First-principles data

* Ta3MnGa2C2 [P3m1], tantalum-site molybdenum (site 2 of 3), site fraction 1/12: PBEsol+DMFT largest lasting moment of a d shell in the paramagnet 2.110 μB, largest instantaneous moment of a d shell 2.736 μB
* Sr2Zn2Sb2O [P6_3/mmc], zinc-site aluminum, site fraction 1/12: HSE06 (remark: doubtful) computed widest gap near the Fermi level 0.998 eV
* TlCrF6 [R-3]: LDA largest spin moment on one atom 2.657 μB
* (100)-oriented Ti2Co2Pd surface [P4/mbm], 13.5 Å thick: PBEsol work function 4.0 eV
* Sc8GeAs5 [I-4], neutral arsenic-site vacancy (site 2 of 2), calculated in a cell of 28 atoms: PBEsol density of states within about 0.4 eV of the Fermi level 0.943 states/eV per atom
* BaCuCrTeS2 [P2_1/m]: MS-PBEl (remark: doubtful: it includes the strain energy of another functional's geometry) energy of formation -1.0 eV per atom
* Ba5Al5P [P-6m2], neutral barium-site vacancy (9-fold site), 44-atom host supercell, chemical potentials taken from the elemental phases: PBEsol defect formation energy 0.9 eV
* NiPd3Ge4 [Cc]: r2SCAN mean distance from Ni to its 10 nearest neighbours 2.676 Å, mean distance from Pd to its 10 nearest neighbours 2.710 Å
* Cs2SnHg2Te4 [C2/m]: SevenNet-0 (machine-learned potential) bulk modulus 15 GPa
* (100)-oriented ordered Ge0.8Si0.2 surface [C2/m], film thickness: 17.2 Å, termination: H: HSE06@PBE computed band gap 1.3 eV [observed: bulk Ge0.8Si0.2 (alloy, Fd-3m): band gap = 0.86 eV (single crystal)]
* FeRhPdZn [F-43m], neutral zinc-site vacancy, 32-atom host supercell, chemical potentials taken from the elemental phases: r2SCAN defect formation energy 1.8 eV
* MgVI4 [R-3m], magnesium-site barium, site fraction 1/4: DSH computed widest gap near the Fermi level 4.879 eV, computed gap between filled and empty levels 4.879 eV, net spin moment of the cell 12 μB, largest spin moment on one atom 2.877 μB
* Ca2Ag5Zn2 [P4/mmm], zinc-site cadmium, site fraction 1/8: r2SCAN density of states within about 0.4 eV of the Fermi level 0.366 states/eV per atom
* BaIn4Ge2 [P4_2/mnm]: optB88-vdW density of states within about 0.4 eV of the Fermi level 0.459 states/eV per atom
* Mg2SiTe4 [I-42m], tellurium-site antimony, site fraction 1/20: HSE06 substitution energy 1.6 eV
* CdSnSe2 [P-1]: r2SCAN lattice constant a 4.141 Å, lattice constant b 7.180 Å, lattice constant c 10.91 Å